Simulation summary

Ag4Ga4TeSSe6 (space group P1) | hybrid DFT (HSE06) (remark: doubtful: it includes the strain energy of another functional's geometry) | energy of mixing from Ag2Ga2SSe3 and Ag2Ga2TeSe3 in the P1 structure -23.93 meV/atom